DFT results

r2SCAN+U predicts that RbNpO3 (Pm-3m) has a Np–O nearest-neighbor distance of 2.16 Å and a Rb–O nearest-neighbor distance of 3.05 Å.
r2SCAN gives Ag2Cu4F9 (C2/c, #15) a Cu–F nearest-neighbor distance of 1.92 Å and an Ag–F nearest-neighbor distance of 2.33 Å.
r2SCAN+rVV10 gives Rb2MgSnS4 (I-4) a Sn–S nearest-neighbor distance of 2.40 Å, a Mg–S nearest-neighbor distance of 2.44 Å and a Rb–S nearest-neighbor distance of 3.22 Å.
r2SCAN predicts that MnAu5Al (P4/mmm, #123) has an Au–Al nearest-neighbor distance of 2.59 Å, an Au–Au nearest-neighbor distance of 2.88 Å and a Mn–Au nearest-neighbor distance of 2.88 Å.
r2SCAN gives Ca2CuAl3 (P63/mmc, #194) a Cu–Al nearest-neighbor distance of 2.71 Å and a Ca–Al nearest-neighbor distance of 3.18 Å.
r2SCAN+rVV10 predicts that CCl3F (Pbca, #61) has a C–F nearest-neighbor distance of 1.34 Å and a C–Cl nearest-neighbor distance of 1.77 Å.
r2SCAN+rVV10 gives Cs3Cd2GeCl9 (P-3m1, #164) a Cd–Cl nearest-neighbor distance of 2.61 Å, a Ge–Cl nearest-neighbor distance of 2.62 Å and a Cs–Cl nearest-neighbor distance of 3.69 Å.
r2SCAN predicts that SrMgCu2 (Pmmn, #59) has a Mg–Cu nearest-neighbor distance of 2.61 Å and a Sr–Cu nearest-neighbor distance of 3.06 Å.
r2SCAN predicts that SrCuTeO5 (C2/c, #15) has a Cu–O nearest-neighbor distance of 1.92 Å, a Te–O nearest-neighbor distance of 1.92 Å and a Sr–O nearest-neighbor distance of 2.50 Å.
r2SCAN gives Pd6Ag2BAs (R-3, #148) a Pd–B nearest-neighbor distance of 2.07 Å, a Pd–As nearest-neighbor distance of 2.48 Å and an Ag–As nearest-neighbor distance of 2.67 Å.
r2SCAN predicts that La2CuGa7 (P-4m2, #115) has a Ga–Ga nearest-neighbor distance of 2.49 Å, a Cu–Ga nearest-neighbor distance of 2.53 Å and a La–Ga nearest-neighbor distance of 3.31 Å.
r2SCAN gives Sr2Ag3Ga4Al (P-4m2, #115) an Ag–Ga nearest-neighbor distance of 2.61 Å, a Ga–Al nearest-neighbor distance of 2.65 Å and a Sr–Ag nearest-neighbor distance of 3.37 Å.
r2SCAN gives LiScNiSi (F-43m, #216) a Li–Sc nearest-neighbor distance of 2.57 Å, a Li–Si nearest-neighbor distance of 2.57 Å and a Sc–Ni nearest-neighbor distance of 2.57 Å.
r2SCAN+rVV10 predicts that In2SnI8 (C2/m, #12) has an In–I nearest-neighbor distance of 2.69 Å and a Sn–I nearest-neighbor distance of 3.17 Å.
r2SCAN gives Y6Fe2Ga (Immm, #71) a Fe–Fe nearest-neighbor distance of 2.19 Å, an Y–Fe nearest-neighbor distance of 2.85 Å and an Y–Ga nearest-neighbor distance of 3.05 Å.
r2SCAN gives La2NiPdGe2 (P-6m2) a Ni–Ge nearest-neighbor distance of 2.45 Å, a Pd–Ge nearest-neighbor distance of 2.45 Å and a La–Ni nearest-neighbor distance of 3.22 Å.
r2SCAN predicts that Sr6N3Br2Cl (P-3m1) has a Sr–N nearest-neighbor distance of 2.63 Å, a Sr–Cl nearest-neighbor distance of 3.13 Å and a Sr–Br nearest-neighbor distance of 3.25 Å.
r2SCAN+rVV10 gives C12H8CdN2O5 (P-1) a H–O nearest-neighbor distance of 0.97 Å, a H–C nearest-neighbor distance of 1.08 Å, a C–O nearest-neighbor distance of 1.24 Å, a N–C nearest-neighbor distance of 1.33 Å, a C–C nearest-neighbor distance of 1.38 Å and a Cd–O nearest-neighbor distance of 2.25 Å.
r2SCAN+rVV10 predicts that ordered CsMg0.5Cd0.5As (P-4m2, #115) has a Cd–As nearest-neighbor distance of 2.76 Å, a Mg–As nearest-neighbor distance of 2.76 Å and a Cs–As nearest-neighbor distance of 3.61 Å.
r2SCAN predicts that La2MnPd3Ge4 (P-4m2) has a Pd–Ge nearest-neighbor distance of 2.52 Å, a Mn–Ge nearest-neighbor distance of 2.59 Å and a La–Ge nearest-neighbor distance of 3.31 Å.
r2SCAN+U predicts that Rb5NpF9 (Cmc21) has a Np–F nearest-neighbor distance of 2.24 Å and a Rb–F nearest-neighbor distance of 2.72 Å.
r2SCAN gives La2Ni3AgSi4 (P-4m2, #115) a Ni–Si nearest-neighbor distance of 2.36 Å, an Ag–Si nearest-neighbor distance of 2.50 Å and a La–Si nearest-neighbor distance of 3.15 Å.
r2SCAN gives Au2AgAl (P4/mmm, #123) an Au–Al nearest-neighbor distance of 2.68 Å and an Au–Ag nearest-neighbor distance of 2.92 Å.
r2SCAN+U+rVV10 gives CoPdBr4 (C2/c, #15) a Pd–Br nearest-neighbor distance of 2.44 Å and a Co–Br nearest-neighbor distance of 2.51 Å.
r2SCAN+U gives Ra2CuWO6 (I4/mmm) a W–O nearest-neighbor distance of 1.91 Å, a Cu–O nearest-neighbor distance of 2.02 Å and a Ra–O nearest-neighbor distance of 2.82 Å.
r2SCAN predicts that Na3PbCe2S6 (C2/m, #12) has a Ce–S nearest-neighbor distance of 2.79 Å, a Na–S nearest-neighbor distance of 2.86 Å and a Pb–S nearest-neighbor distance of 2.96 Å.
r2SCAN gives Ca2Mg3Ir (P63/mmc) a Mg–Ir nearest-neighbor distance of 2.80 Å, a Mg–Mg nearest-neighbor distance of 2.80 Å and a Ca–Mg nearest-neighbor distance of 3.30 Å.
r2SCAN gives Ta4Pd (Fmmm, #69) a Ta–Pd nearest-neighbor distance of 2.74 Å and a Ta–Ta nearest-neighbor distance of 2.84 Å.
r2SCAN predicts that Ti8V2Fe (C2/m, #12) has a Ti–Fe nearest-neighbor distance of 2.39 Å and a Ti–V nearest-neighbor distance of 2.63 Å.
r2SCAN+rVV10 gives Sr2BiAlSe5 (Cmc21) an Al–Se nearest-neighbor distance of 2.34 Å, a Bi–Se nearest-neighbor distance of 2.75 Å and a Sr–Se nearest-neighbor distance of 3.12 Å.
r2SCAN gives BaPdAgAu (R3m, #160) a Pd–Ag nearest-neighbor distance of 2.74 Å, an Ag–Au nearest-neighbor distance of 2.77 Å and a Ba–Pd nearest-neighbor distance of 3.08 Å.
r2SCAN predicts that SrYCuSe3 (Cmcm, #63) has a Cu–Se nearest-neighbor distance of 2.44 Å, an Y–Se nearest-neighbor distance of 2.86 Å and a Sr–Se nearest-neighbor distance of 3.11 Å.